[MACE-MPA-0+D3(BJ) (machine-learned potential)] cubic calcium scandate (Fd-3m): arithmetic mean of the Voigt and Reuss shear moduli = 43.53 GPa, polycrystalline Young's modulus (Hill) = 117.5 GPa, stiffness matrix element C11 = 159.7 GPa, stiffness matrix element C12 = 115.7 GPa, stiffness matrix element C44 = 68.52 GPa, Hill-averaged Poisson ratio = 0.350
[r²SCAN] triclinic Fe4SSb4Se3 (P1), under 5 GPa: cell parameter a = 5.981 Å, length of lattice vector b = 6.080 Å, c-axis length = 6.085 Å, density = 8.003 g/cm^3, ⟨dNN⟩ = 2.344 Å, shortest center-to-vertex distance in the S coordination polyhedron = 2.204 Å
[optPBE-vdW] Nb3GeO6 (P6322), +0.8% biaxial strain in the (0001) plane: N(E) within ~0.4 eV of EF = 0.460 states/eV per atom, energy relative to the unstrained structure = 2.009 meV/atom, average in-plane normal stress (+ tensile, − compressive) = 3.239 GPa
[CHGNet 0.3.0 (machine-learned potential)] MgCu2F6 (P-31m) (remark: doubtful: the cell is unstable against strain in DFT): stiffness matrix element C11 = 88.91 GPa, stiffness matrix element C12 = 94.43 GPa, stiffness matrix element C13 = 66.65 GPa, stiffness matrix element C33 = 99.76 GPa, stiffness matrix element C44 = 16.63 GPa
[HSE06@PBE] trigonal GeSi5 (P-3m1), -1% uniaxial strain parallel to [0001]: theoretical bandgap = 0.94 eV
[optB88-vdW] orthorhombic cobalt gallium oxide CoGa2O6 (Pnnm), FM ordering: net magnetization = 0.33 Bohr magnetons per atom
[GW (G0W0 from PBEsol)] rhombohedral magnesium cadmium telluride MgCd4Te5 (R3m): theoretical direct band gap = 1.582 eV
[PET-OMat-S (machine-learned potential)] rhombohedral Ru-Co-Ni-Ga compound RuCo4NiGa2 (R-3m): B0 = 186 GPa
[SevenNet-l3i5 (machine-learned potential)] hexagonal barium strontium iodide Ba2SrI6 (P-62m): volume per atom = 41.7 Å³/atom
[PET-OMat-S (machine-learned potential)] hexagonal zirconium zinc antimonide Zr6ZnSb2 (P-62m), under 2 GPa: volume per atom = 21.7 Å³/atom
[HSEsol] hexagonal germanium carbide (P6_3/mmc), -1.2% uniaxial strain parallel to [0001]: theoretical bandgap = 0.90 eV
[BEEF-vdW] orthorhombic Ag-In compound Ag3In2 (Fddd) (remark: doubtful: it includes the strain energy of another functional's geometry): energy relative to the P-3m1 phase = 5.59 meV/atom
[HSE06] trigonal BeS5SeZn5 (P3m1): theoretical direct band gap = 2.995 eV, hole eff. mass (directional harmonic avg.) = 0.451 m0
[PBEsol] monoclinic Lu6SSeTe (Cm): density = 10.04 g/cm^3, ⟨dNN⟩ = 2.819 Å, cell parameter a = 11.95 Å, length of lattice vector b = 3.748 Å, c-axis length = 9.543 Å, β angle of the conventional unit cell = 94.19 deg
[HSE06] orthorhombic C3Ge3Si2 (Fmm2): theoretical bandgap = 0.84 eV
[PET-OMat-S (machine-learned potential)] hexagonal chromium titanium aluminum carbide (P6_3/mmc): B0 = 156 GPa